DFT results

Cu6Br2FI3 [P31m] | LDA | E_f -0.4 eV atom⁻¹
ordered AlP0.5Sb0.375As0.125 [R3m, no. 160] | PBE (remark: doubtful: it includes the strain energy of another functional's geometry) | E_f -0.4 eV atom⁻¹
ordered In0.5Al0.5N, (11-20)-oriented slab, ~8 Å thick, indexed on the ordered crystal's axes, outermost In replaced by Y | r²SCAN | valence band maximum below the vacuum level 3.7 eV
HfZr2TaS8 [P2] | r²SCAN+D3(BJ) (remark: doubtful: it includes the strain energy of another functional's geometry) | E_f -1.7 eV atom⁻¹